Calculations on tetragonal LiRh2Si2 (I4/mmm, no. 139) with GGA-PBE yield a total magnetic moment per atom of 0.00 μB per atom. Calculations on Ba2ZnO2Te (P4/mmm) with r2SCAN+rVV10 yield a ρ_calc of 6.33 g/cm³, an energy above the lowest-energy combination of other phases of 60 meV/atom and a cohesive energy per atom of 4.57 eV atom⁻¹.